compound & case & method & remark & trap depth Ec − Et (-2/0) [eV] \\
\hline
an interstitial O2 molecule in amorphous InGaZnO4 of low density (5.53 g/cm³) & at a site beside a void where it rests at charge 0 as a triplet O2 molecule, with O bonded to no metal, and O bonded to no metal & HSE06 (relaxed in HSE06) & a learned potential made the glass; not checked against measurements, and a related check on crystals missed; one site in one model & 0.59 \\